Computed values

Ra2BaUO6 in P21/c
functional: DFT-r2SCAN
magnetic moment per atom: 0.00 Bohr magnetons per atom

CoNiAc2O6 in Fm-3m
functional: DFT-r2SCAN
heat of formation: -2.52 eV atom⁻¹

TiYGe in P4/nmm
functional: DFT-PBE
heat of formation: -0.72 eV atom⁻¹

PdNiRb2F6 in R-3m
functional: r2SCAN+U
ρ_calc: 4.80 g/cm^3
energy above the convex hull of competing phases: 36 meV atom⁻¹